Simulation summary

| Crystal | Case | Method | Remark | Result |
|---|---|---|---|---|
| Si–N bond cleavage by aqueous NH2O⁻ in the silicon nitride cluster model Si(NH2)3-N(SiH3)2 | 3 further explicit waters, etchant at 1 mol/L, associative path | ωB97M-V/C-PCM//B3LYP-D4 | this method missed its lab check; the change with temperature is unreliable; ωB97M-V's Si-N barriers are far below those from measured etch rates | log10 of the Eyring rate constant per bond (s⁻¹) at 80 °C and 1 M etchant 3.0 |
| nucleophilic cleavage by F⁻ of the Si–N bond in the Si(NH2)2(OH)-NHSiH3 cluster model of Si3N4 in aqueous media | 2 further explicit waters, etchant at 1 mol/L, associative path | PBE0-D3(BJ)/SMD//B3LYP-D4 | this method missed its lab check; the change with temperature is unreliable; ωB97M-V's Si-N barriers are far below those from measured etch rates | log10 of the Eyring rate constant per bond (s⁻¹) at 80 °C and 1 M etchant 2.1 |
| reaction Si(OH)3-SiH(SiH3)2 + HF (Si-Si cleavage, aqueous, Si cluster model) | 3 further explicit waters, etchant at 1 mol/L, associative path | LC-ωPBE-D3(BJ)/SMD//B3LYP-D4 | this method missed its lab check; the change with temperature is unreliable | log10 of the Eyring rate constant per bond (s⁻¹) at 80 °C and 1 M etchant -0.6 |
| breaking of the Nb-O bond in a cluster model of Nb2O5, NbO(OH)2-ONbO(OH)2, on reaction with F⁻ in the aqueous phase | 3 further explicit waters, etchant at 1 mol/L, a path on which the metal first binds the new group | PBE0-D3(BJ)/SMD//B3LYP-D4 | this method missed its lab check; the change with temperature is unreliable; rough, as its top isn't a saddle; the metal has fewer neighbors than in many solids, so may react far more easily than its film; the metal may hold too few waters; ωB97M-V's barriers on metals are below measured ones; forms with a further bridge, which can be much lower, were left out | log10 of the Eyring rate constant per bond (s⁻¹) at 80 °C and 1 M etchant 7.4 |
| the aqueous cleavage of the Si-Si bond of Si(SiH3)2(OH)-SiH3 (a cluster model of silicon) by OH⁻ | no further explicit waters, etchant at 1 mol/L, associative path | ωB97M-V/C-PCM//B3LYP-D4 | this method missed its lab check; the change with temperature is unreliable; with so few waters the barrier may be far off | log10 of the Eyring rate constant per bond (s⁻¹) at 80 °C and 1 M etchant 4.4 |
| Si–Si bond cleavage in the silicon cluster model Si(SiH3)2F-SiH3 by OH⁻ in the presence of N(CH3)4⁺ in aqueous solution | 3 further explicit waters, etchant at 1 mol/L, its parts already together, associative path | PBE0-D3(BJ)/SMD//B3LYP-D4 | this method missed its lab check; the change with temperature is unreliable | common logarithm of the transition-state theory (TST) rate per bond per second with 1 molar pre-associated etchant at 80 °C 8.3 |
| the aqueous cleavage of the Si-Ge bond of Si(OH)3-Ge(GeH3)3 (a cluster model of SiGe) by HF | 3 further explicit waters, etchant at 1 mol/L, associative path | ωB97M-V/C-PCM//B3LYP-D4 | this method missed its lab check; the change with temperature is unreliable; ωB97M-V's barriers for Ge and SiGe are far above those from measured etch rates | log10 of the Eyring rate constant per bond (s⁻¹) at 80 °C and 1 M etchant 1.6 |
| the aqueous cleavage of the Si-C bond of Si(OH)3-CH2F (a cluster model of a low-k film, as made or after a plasma) by HF | 3 further explicit waters, etchant at 1 mol/L, associative path | PBE0-D3(BJ)/SMD//B3LYP-D4 | this method missed its lab check; the change with temperature is unreliable | log10 of the Eyring rate constant per bond (s⁻¹) at 80 °C and 1 M etchant -10.6 |